Simulation summary

amorphous SiBCN containing 8 atomic percent hydrogen (modeled as Si28B24N54C8H10), one He atom, min.-energy site, 1 cell, d(center–nearest atom) = 2.6 Å in pristine glass, min. contact d(He···H) = 2.60 Å by PBE0-D3(BJ) on r²SCAN+rVV10 geometries (remark: not checked against measurements; the glass is a bond-switching model) → incorporation energy E_inc (free-gas reference, negative means bound) -0.05 eV
fivefold-coordinated site on ScF3(100), reaction Sc(OCH3)* + F* + Si(CH3)3(OCH3)(g) → Sc(OCH3)2* + SiF(CH3)3(g) at a top Sc atom (originally bonded to 5 F), 1.62 nm² surface cell by ωB97M-V//r²SCAN+rVV10 (remark: not checked against measurements) → reaction energy of the ligand's uptake 0.05 eV
CH3CHC(O)CHCHC adsorbed on Rh(211) by rev-vdW-DF2 (remark: this method missed its lab check) → formation energy relative to CH4(g), H2O(g) and H2(g) 4.94 eV
a-SiO2 with a surface OH coverage of 4.1 per nm², reaction O-H* + Ta(NtBu)(NMe2)3 → O-Ta(NHtBu)(NMe2)3* (Ta(NtBu)(NMe2)3 = (tert-butylimido)tris(dimethylamido)tantalum), 1.45 nm² periodic slab, gas held at 10 Pa by transition-state theory on ωB97M-V//r²SCAN+rVV10 (remark: r2SCAN+rVV10 missed its lab check on sticking probabilities; no saddle was found; one patch of a glass that a learned potential made; the reference surface relaxed to a lower form; the slab has a lower form) → log10 of the gross forward rate per site in s⁻¹ at 250 °C, not corrected for the reverse reaction 4.1
Co(CO)3(NO) adsorption complex on OH-covered amorphous HfO2, with 6.7 OH groups/nm², adsorbed as the whole molecule, 0.84 per square nanometre by HSE06-D3//r²SCAN+rVV10 (remark: not checked against measurements; one small patch, and a learned potential made the glass) → E_ads (negative for stable adsorption) -0.78 eV
amorphous InGaZnO4 of low density (5.53 g/cm³), O atom (bonded to 3 In and 1 Ga at 1.93 to 2.43 Å), defect-free, quenched sample 4 by r²SCAN (remark: such values missed their lab check; a learned potential made the glass) → ¹⁷O quadrupole coupling constant (C_Q) 2.82 MHz, asymmetry parameter of the nuclear quadrupole interaction 0.70
fluorinated anatase TiO2(101), with 10.3 F per nm², reaction Ti* + 4 F* + Al(CH3)3(g) → Ti vacancy + TiF3(CH3)(g) + AlF(CH3)2(g) at a top Ti atom (originally bonded to 4 O and 2 F), 1.16 nm² cell by ωB97M-V//r²SCAN+rVV10 (remark: r2SCAN+rVV10 missed its lab check on which materials etch) → ΔE_overall per atom removed 3.41 eV
WSi2 (tungsten disilicide) [#139], C11b structure, (013)[100] shear, all other stress components relaxed by RPBE → shear component of the Cauchy stress at an imposed shear strain of 1.4% 2.74 GPa, shear component of the Cauchy stress at an imposed shear strain of 3.5% 6.80 GPa, shear component of the Cauchy stress at an imposed shear strain of 7% 13.1 GPa, shear component of the Cauchy stress at an imposed shear strain of 10.5% 18.6 GPa, shear component of the Cauchy stress at an imposed shear strain of 14% 23.0 GPa, shear component of the Cauchy stress at an imposed shear strain of 17.5% 25.8 GPa
heavily scandium-doped β-Ga2O3 (C2/m) with dopants occupying 4.17% of the gallium sites (1.6×10²¹ atoms/cm³), ordered neutral dopants, site CN = 6 (O neighbors), undoped-host lattice (r2SCAN), site sym. m, w/o SOC by r²SCAN (remark: not checked against measurements) → doped-to-undoped conduction band velocity ratio at the filling level for one electron per dopant, corrected for supercell band folding 0.99, Bloch spectral weight of the unfolded CB where EF would lie if each dopant donated one electron 97 %, contribution of scandium orbitals to the conduction band at the hypothetical Fermi surface for one electron per dopant 0.6 %, contribution of the replaced host atom to the conduction band before doping, at the Fermi level for one electron per dopant 2.0 %
hydrogen in-diffusion at Pt(111), weakest-bound of 7 H adatoms per supercell (14.8 atoms/nm²), from its preferred subsurface site in the top 2.15 Å to its preferred site 2.15 to 4.3 Å below the surface, others still adsorbed by RPBE on rescaled rev-vdW-DF2 geometries (remark: not checked against measurements) → effective barrier for the overall process, ZPE not included 0.19 eV
removal of one oxygen atom from an isolated ZrO(OH)2 molecule to leave Zr(OH)2 by CCSD(T)//ωB97X-D3(BJ) (remark: not checked against measurements; a ground state's spin is unsure) → BDE at 0 K 7.60 eV
4H-SiC (space group P6₃mc) with 1.56% of the Si atoms replaced by P (7.6×10²⁰ cm⁻³), periodically repeated neutral dopants, k site coordinated by 4 C, r2SCAN lattice constants of the pristine host, site symmetry 3m, no SOC by LAK on r²SCAN geometries (remark: not checked against measurements; another form is close in energy, and other methods may prefer it) → E(lowest split CBM level, doped) − E_CBM(undoped) -0.088 eV, spectral weight of the lowest sublevel of the split CBM 32 %, dopant-induced shift of the second-lowest CBM sublevel -0.043 eV, spectral weight of the second-lowest CBM-derived level 62 %
a-Al2O3 with a surface OH coverage of 7.2 per nm², reaction O-H* + MoCl5 → O-MoCl4* + HCl at a full inhibitor layer of methanethiol (bound by MeSH + OH* → CH3S* + H2O; 4.5 per nm²), less one molecule per cell,, 1.11 nm² supercell by r²SCAN+rVV10 (remark: an unconfirmed saddle; one patch of a glass that a learned potential made; the slab has a lower form) → Bader charge on the reacting O atom in the transition state -1.24 e, Bader charge on the reacting H atom in the transition state 0.51 e, Bader charge on the reacting Mo atom in the transition state 2.10 e, Bader charge on the reacting Cl atom in the transition state -0.53 e
the gas-phase dissociative electron attachment e⁻ + Ru(MeCp)H → RuH⁻ + MeCp by B2GP-PLYP-D3(BJ)//ωB97X-D3(BJ) (remark: not checked against measurements) → thermodynamic threshold energy at 0 K 3.58 eV
dimerized (100) surface of Si0.5Ge0.5 with (2×1) periodicity and one hydrogen atom adsorbed on each dimer atom, C atom (in C9H24HfN3; bonded to 2 H, N and C; one of 3 alike) of the adsorbed product of the step Si-H* + Hf(NEtMe)4 → Si-Hf(NEtMe)3* + HNEtMe, adsorbed at an areal density of 0.82/nm² by r²SCAN ΔSCF on r²SCAN+rVV10 geometries (remark: not checked against measurements; one random arrangement of the alloy; the product may have lower forms) → C 1s BE shift from C with 2 H, N and C as bonded neighbors in TEMAH vapor 0.01 eV, initial-state part of the C 1s shift (relative to C bonded to 2 H, N and C in gaseous Hf(NEtMe)4) 1.00 eV, final-state (screening) part of the C 1s shift (relative to C bonded to 2 H, N and C in gaseous Hf(NEtMe)4) -0.99 eV
F⁻-induced rupture of the Si–Si bond in the model silicon cluster Si(OH)3-SiH3 in water with NH4⁺ present, reactants plus 3 explicit H2O, preformed etchant complex conc. 1 M, associative mechanism by ωB97M-V/C-PCM//B3LYP-D4 (remark: this method missed its lab check) → relative Gibbs energy of the pre-reactive complex (25 °C, separated reactants as zero) 9.6 kJ mol⁻¹, first transition-state free energy referenced to the reactants at infinite separation (silicon–fluorine bond formation, 25 °C) 40.3 kJ mol⁻¹, free-energy difference at 25 °C (first intermediate, an adduct, minus separated reactants) 19.4 kJ mol⁻¹, free energy of the second transition state (Si–Si bond breaking) with respect to the isolated reactants at 25 °C 48.6 kJ mol⁻¹, Gibbs free energy change at 25 °C from the separated reactants to the second intermediate, with the bond broken and a new group bonded to the central atom 24.1 kJ mol⁻¹, free energy of the H-transfer transition state TS3 relative to the isolated reactants at 25 °C 25.1 kJ mol⁻¹
self-trapped holes (a peroxide at charge +2) in amorphous In-Ga-Zn oxide (In:Ga:Zn = 4:2:3), mean over sites at the top of the valence band by HSE06 (relaxed in HSE06) (remark: a learned potential made the glass; not checked against measurements, and a related check on crystals missed) → (2+/0) thermodynamic transition level below the conduction band edge 1.46 eV, (2+/+) thermodynamic transition level below the conduction band edge 1.18 eV, (+/0) thermodynamic transition level below the conduction band edge 1.64 eV, (2+/0) thermodynamic transition level above the valence band edge 0.78 eV, (2+/+) thermodynamic transition level above the valence band edge 1.07 eV, (+/0) thermodynamic transition level above the valence band edge 0.62 eV
gas-phase reaction HfCl4 + cyclo[CH2SiH2CH2SiH2] → Hf(CH2SiH2CH2SiH2Cl)Cl3, second reactant: a molecular model of a carbosilane ring of two Si; surface modeled: a low-k organosilicate by ωB97M-V//ωB97X-D3(BJ) (remark: not checked against measurements; another of the model's groups binds in the highest saddle, which may lie too low) → Δ‡H at 298 K (singlet PES, referenced to separated reactants) 93.6 kJ mol⁻¹
CH2NH* → CH2N* + H* on the Si-terminated Mo3Si(110) surface by RPBE//rev-vdW-DF2 → activation energy (Ea) relative to the adsorbed reactant state 1.45 eV, TS energy vs. gas-phase reactant 0.52 eV
β-ZrF4(100) plus one ZrF4 formula unit, ligand transfer F* + SiCl2(CH3)2 → Cl* + SiFCl(CH3)2, which hands Cl to the added Zr atom (originally bonded to 6 F), 1.54 nm² surface cell by r²SCAN+rVV10 (remark: not checked against measurements) → pre-reaction adsorption energy, negative for a bound state -0.68 eV, ΔEr from isolated reactants to desorbed products -0.02 eV, ΔE_rxn (separated reactants → adsorbed products, before desorption) -0.93 eV, product desorption energy 0.91 eV, ΔEr between separated reactants and separated products, surface in its lowest-lying structure found -0.20 eV
reaction IrCp(CO)* → Ir(Cp)* + CO* on Ir(211) by harmonic transition-state theory on optB88-vdW//rev-vdW-DF2 (remark: the same calculation in rev-vdW-DF2 missed its lab check on barriers) → log10 of the forward rate constant in s⁻¹ at 200 °C 7.2, log10 of the forward rate constant in s⁻¹ at 300 °C 8.3, log10 of the forward rate constant in s⁻¹ at 400 °C 9.0, log10 of the reverse rate constant in s⁻¹ at 300 °C, per site at unit coverages 3.3
ZrAl [Cmcm], interstitial Al by PBEsol + transition-state theory with r²SCAN vibrations (remark: the same calculation in r2SCAN missed its lab check on diffusion in compounds) → base-10 logarithm of the c-axis defect diffusivity in cm²/s at 300 °C -11.9
Cu(111) surface vacancy (fcc), bulk-terminated surface by r²SCAN (remark: not checked against measurements) → harmonic TST rate prefactor ν0 7.6 THz, magnitude of the imaginary frequency at the saddle point 2.6 THz
Al adatom on freestanding monolayer 1T-PtSe2 by HSE06 (remark: the same atoms are lower as another defect; such values missed their lab check) → (2+/+) thermodynamic transition level above the valence band edge -0.55 eV, (2+/+) thermodynamic transition level below the conduction band edge 2.53 eV, CTL (+2/+1) w.r.t. vacuum -6.68 eV